crystal & system & functional & remark & lattice thermal conductivity at 300 K (with only the defect's mass change) [W/(m K)] \\
\hline
zinc-blende silicon carbide & Be$_{\mathrm{Si}}$, net charge -2 per defect, number density 1 x 10^20/cm^3, scattering by free charge carriers excluded & r²SCAN + T-matrix and Boltzmann transport & this method missed its lab check on dopants that give free carriers; the change in the bonds probably reaches beyond the atoms calculated & 419 \\